Calculated properties

CeGaO3 [R-3c] by DFT (PBEsol) → net magnetic moment μ 0.20 Bohr magnetons per atom
rubidium molybdenum tungsten chloride (Rb2MoWCl12) [R-3m, no. 166] by r2SCAN meta-GGA → net magnetic moment μ 0.12 Bohr magnetons per atom
CoAu2AgIn [P3m1] by HISS → net magnetic moment μ 0.40 Bohr magnetons per atom
Co-Ni-Cu compound CoNiCu4 [Cm, no. 8], (010) face, 4.9 Å film by DFT-LDA → net magnetic moment μ 0.33 Bohr magnetons per atom
Np-Rh-In compound Np2Rh2In [P4/mbm, no. 127], (100) face, 3.7 Å film by DFT (PBEsol) → net magnetic moment μ 1.56 Bohr magnetons per atom
Ru2Co3, (100) film, about 11 Å thick ({211} on the underlying cubic axes), with Cu for the outermost Ru by HISS → net magnetic moment μ 1.60 Bohr magnetons per atom
Ir-Ni-Cu compound IrNi5Cu2 [Immm, no. 71] by DFT (PBEsol) → net magnetic moment μ 0.11 Bohr magnetons per atom
CmCl3 [P63/m, no. 176], (0001) face, 10.3 Å film by HISS → net magnetic moment μ 1.75 Bohr magnetons per atom
Zr-Co-Pt compound ZrCoPt2 [I4/mmm, no. 139] by HSE06 hybrid DFT → net magnetic moment μ 0.54 Bohr magnetons per atom
BaIrPtO6 [P312] by OFR2 → net magnetic moment μ 0.31 Bohr magnetons per atom
uranium nickel phosphide (UNi2P2) [I4/mmm, no. 139], (100) face, 7.4 Å film by r2SCAN meta-GGA (remark: doubtful: the cell isn't fully relaxed) → net magnetic moment μ 0.52 Bohr magnetons per atom
manganese silicide (Mn5Si) [P-62m, no. 189], (10-10) face, 3.7 Å film by r2SCAN meta-GGA (remark: doubtful: the cell isn't fully relaxed) → net magnetic moment μ 3.35 Bohr magnetons per atom
Mo-Co-Rh compound Mo2Co5Rh [Amm2, no. 38] by HISS → net magnetic moment μ 1.10 Bohr magnetons per atom
gadolinium vanadium oxide (GdVO4) [I41/a, no. 88], (001) face, 8.5 Å film by r2SCAN meta-GGA → net magnetic moment μ 1.17 Bohr magnetons per atom
vanadium molybdenum fluoride (VMoF6) [P4/mmm, no. 123] by DFT (PBEsol) (remark: doubtful: two programs disagree under PBEsol) → net magnetic moment μ 0.62 Bohr magnetons per atom
Fe-Rh-Al compound FeRh2Al8, slab model of the (001) surface, about 11 Å thick (on the ordered crystal's own axes), with In for the outermost Al by HSE06 hybrid DFT (remark: doubtful) → net magnetic moment μ 0.11 Bohr magnetons per atom